Simulation summary

[r²SCAN] HfO3Sr (R-3), 600 K: lattice thermal conductivity = 3.8 W/(m K), isotopically pure lattice thermal conductivity = 3.8 W/(m K), lattice thermal conductivity in 100 nm grains = 2.7 W/(m K), lattice thermal diffusivity = 1.5 mm²/s, isochoric heat capacity = 2.64 MJ/(m³ K), heat capacity weighted anharmonic linewidth percent of frequency = 4.5
[r2SCAN and r2SCAN+rVV10] Ag3Se4Ta (P-43m): static dielectric constant = 5.5
[r²SCAN] As4FeSi4 (P1) (remark: signs depend on the cell's orientation): piezoelectric stress coefficient (e21) = -0.04 C/m², piezoelectric stress coefficient (e22) = 0.08 C/m², piezoelectric stress coefficient (e23) = 0.07 C/m², piezoelectric stress coefficient (e24) = 0.00 C/m², piezoelectric stress coefficient (e25) = 0.05 C/m², piezoelectric stress coefficient (e26) = 0.05 C/m²
[r2SCAN+rVV10] AgCF3O3S (R-3): isochoric specific heat at 298 K = 0.582 J/(g K)
[r²SCAN] NaO7P2Y (P21) (remark: signs depend on the cell's orientation): ions' part of the Pockels coefficient (r22) = 1.04 pm/V, ions' part of the Pockels coefficient (r32) = -1.12 pm/V, ions' part of the Pockels coefficient (r12) = -0.65 pm/V, ions' part of the Pockels coefficient (r61) = -0.53 pm/V, ions' part of the Pockels coefficient (r43) = -0.49 pm/V, ions' part of the Pockels coefficient (r41) = -0.04 pm/V
[PBEsol+SOC] Zr6GaBi2 (P-62m): highest phonon energy = 36 meV
[r²SCAN] La3CuSiS7 (P63), at 600 K: lattice thermal conductivity within one 100 nm grain (a) = 0.93 W/(m K), lattice thermal conductivity within one 100 nm grain (b) = 0.93 W/(m K), lattice thermal conductivity within one 100 nm grain (c) = 1.3 W/(m K)
[r²SCAN] NiAs-type MnSe (P63/mmc), at 300 K: lattice thermal conductivity within one 100 nm grain (a) = 2.1 W/(m K), lattice thermal conductivity within one 100 nm grain (b) = 2.1 W/(m K), lattice thermal conductivity within one 100 nm grain (c) = 2.6 W/(m K)